chlorine atom replacing iridium at the Σ3 [1-10](112) symmetric tilt grain boundary in IrAl of CsCl type, one solute atom per 0.88 nm²
functional: RPBE
remark: not checked against measurements
E_seg,min (from a substitutional site in bulk IrAl, negative if bound): -1.09 eV